compound & space group & case & method & remark & result \\
\hline
Ti4TaC5 & R-3m & uniaxial strain ε = -1.5% along [0001] & GFN1-xTB (tight binding) & - & volume 9.3 Å3/atom \\
CuPF4 & Cmmm & at 12 GPa & GGA-PBE & - & DOS near EF (about ±0.2 eV) 0.432 states/eV per atom; spin polarization near EF -67.28 %; largest on-site spin moment 0.216 μB \\
Sc2GeSi & Amm2 & +1% biaxial strain parallel to (001) & r²SCAN & - & DOS near EF (about ±0.2 eV) 0.466 states/eV per atom; average vF 4.762 10⁵ m/s \\
Al2YScN4 & Pm & - & MACE-MPA-0 (machine-learned potential) & without LO-TO splitting & ω_max(Γ) 669 cm-1 \\